GdPtCrO$_{6}$ (P$\bar{3}$1c) by DFT (r2SCAN) → DOS at the Fermi level (SOC included) 0.40 per eV per atom
SrPt$_{2}$CuGa$_{4}$ (R$\bar{3}$m) by DFT (r2SCAN) → DOS at the Fermi level (SOC included) 0.37 per eV per atom